Simulation summary

At the r2SCAN+U level, Na11Cu7O12 in Cm shows a modulus of rigidity (G) of 27 GPa and a Young's modulus E of 71 GPa.

At the r2SCAN+rVV10 level, Bi$_5$NiRh$_4$ in P6$_3$/mmc shows a calculated bandgap of 0.00 eV.

According to r²SCAN, Ru$_{16}$Si$_{15}$Ta in Pmmm has a K$_0$ of 278 GPa.

At the r²SCAN level, the (0001) surface of Cs2Pt in P-3m1 shows an E$_{surf}$ of 0.03 J m⁻².